Calculated properties

Compound  Symmetry  System  Theory  Result
Au3VTe4  P-43m  -  HSE06 hybrid DFT  computed band gap 0.91 eV
Ac2ThSc3Bi4Sb2  C2/m  -  r2SCAN meta-GGA  density 8.20 g/cm³; energy above competing phases 59 meV/atom; cohesive energy 4.30 eV/atom; states at Fermi level 0.25 per eV per atom
MgBeC  P4/nmm  -  r2SCAN+rVV10  density 2.78 g/cm³; energy above competing phases 176 meV/atom; cohesive energy 4.44 eV/atom
GaSiP  P3m1  temperature: 300  Boltzmann equation in PET-MAD, on a structure that the potential relaxed and DFT didn't  share of the lattice thermal conductivity that is tunnelling between modes at 300 K by the Boltzmann equation in a learned potential 0.00 %; share of the heat-carrying phonons' scattering that is by four-phonon collisions at 300 K by the Boltzmann equation in a learned potential 8.0 %; free path beyond which half of the heat is carried at 300 K by the Boltzmann equation in a learned potential 399.1 nm; lattice thermal conductivity along a at 300 K by the Boltzmann equation in a learned potential 52.59 W/(m K); lattice thermal conductivity along b at 300 K by the Boltzmann equation in a learned potential 52.59 W/(m K); lattice thermal conductivity along c at 300 K by the Boltzmann equation in a learned potential 43.61 W/(m K)